Compound, Space group, Method, Formation enthalpy [eV per atom]
WLaBaNaO₆, No. 4, r²SCAN+U, -2.95
TaTh₂, No. 140, r²SCAN, 0.29
Ti₁₆Ba₁₅N₃₂, No. 99, r²SCAN, -1.47
Cu₁₆Mg₆Si₇, No. 225, r²SCAN, -0.19
Zn₃Pt₂Rb, No. 63, r²SCAN, -0.47
ThSb₃N, No. 129, r²SCAN+rVV10, -0.83
C₁₁SF₂₄, No. 1, rev-vdW-DF2, -1.19
CuMg₄Y, No. 65, r²SCAN, -0.13
Ra4Pt2Se, R-3m, r²SCAN+rVV10, -1.04
Zn23SnMo8N32, Cm, r²SCANh, -0.32
BeLi₂O₂, No. 33, r²SCAN, -2.32
Al₃Ru₂Ni, No. 51, r²SCAN, -0.77